When ordered SnCdSe₁.₅Te₀.₅ (Pm) is calculated with SevenNet-l3i5 (machine-learned potential) (remark: doubtful: it relaxed to a cell whose proportions differ from the given one's by over 8%), the volume is 34.0 Å³/atom.